Calculated properties

amorphous Ga-Zn mixed oxide with a molar Ga-to-Zn ratio of 1:1, Ga atom (bonded to 4 O; 3.97 Å from the defect) at an O vacancy holding two H (charge 0; as two H on metals; the missing O was bonded to 2 Ga and 1 Zn; nearest metals Ga at 1.7 Å, Ga at 2.9 Å, Ga at 3.1 Å, Zn at 3.6 Å and Ga at 3.7 Å) by DFT (r2SCAN) (remark: such values missed their lab check; a learned potential made the glass; includes a lasting rearrangement of the glass) -> ⁷¹Ga quadrupole coupling constant (C_Q) -11.4 MHz, EFG asymmetry parameter η 0.88
Ga2O3 in the amorphous phase, Ga atom (neighbours O at 1.85, 1.92, 1.92, 1.97 and 2.22 Å; nearest metal Ga at 2.95 Å; 3.56 Å from the defect) at an O vacancy (charge +2; the missing O was bonded to 3 Ga; nearest metals Ga at 1.6 Å, Ga at 2.1 Å, Ga at 2.2 Å, Ga at 3.1 Å and Ga at 3.3 Å) by HSE06 on r2SCAN geometries (remark: such values missed their lab check; a learned potential made the glass; includes a lasting rearrangement of the glass) -> ⁷¹Ga quadrupole coupling constant (C_Q) 27.6 MHz, EFG asymmetry parameter η 0.10
amorphous In-Ga oxide (In:Ga = 1:5), Ga atom (bonded to 5 O at 1.88 to 2.01 Å), defect-free, quenched sample 5 by DFT (r2SCAN) (remark: such values missed their lab check; a learned potential made the glass) -> ⁷¹Ga quadrupole coupling constant (C_Q) 12.8 MHz, EFG asymmetry parameter η 0.45
amorphous Ga-Zn oxide (Ga:Zn = 2:1), Ga atom (bonded to 4 O; 3.79 Å from the defect) at an O vacancy (charge +2; the missing O was bonded to 2 Ga and 1 Zn; nearest metals Ga at 2.0 Å, Ga at 2.4 Å, Zn at 2.9 Å, Ga at 3.0 Å and Zn at 3.7 Å) by LAK on r2SCAN geometries (remark: such values missed their lab check; a learned potential made the glass; includes a lasting rearrangement of the glass) -> ⁷¹Ga quadrupole coupling constant (C_Q) -17.9 MHz